Fe₁₆IrAu (space group C2/m, no. 12) by HSE06 (remark: doubtful: it includes the strain energy of another functional's geometry) → enthalpy of mixing ΔH_mix from the I4/mmm end members Fe₈Ir and Fe₈Au 9.845 meV/atom